[r2SCAN+rVV10 with HSE06 band edges] vertical Bi2Se3/HfS2 heterostructure of monolayers (remark: this method failed a lab check: barrier for holes): hole barrier from the lower sheet into the upper = -0.531 eV
[DFT (r2SCAN)] cubic zirconium(IV) carbide: bulk modulus = 231 GPa; vs experimental value: bulk modulus 223 GPa (rock salt, single crystal, from measured single-crystal elastic constants)
[r2SCAN+rVV10 with HSE06 band edges] CeO2(110)/Zn2V2O7(021): valence offset (film less substrate) = -0.0841 eV, conduction offset (film less substrate) = -0.0582 eV
[r2SCAN+rVV10 with HSE06 band edges] NaF(100)/Y2SiO5(10-1): valence offset (film less substrate) = -2.63 eV, conduction offset (film less substrate) = -0.355 eV
[r2SCAN+rVV10] MgO(100) grown on CaP(10-10): work of separation = 0.867 J/m², shortest distance across = 2.41 Å, interface dipole = -0.742 eV
[r2SCAN+rVV10] Fm-3m BaF2(111) on Fm-3m BaS(100): work of separation = 0.403 J/m², shortest distance across = 2.72 Å, interface dipole = -0.172 eV
[r2SCAN+rVV10] TiGe2(111) grown on BaO(100): shortest distance across = 1.89 Å, interface dipole = 2.64 eV
[DFT-PBEsol] VCo3 (space group Pm-3m): formation energy = -0.22 eV per atom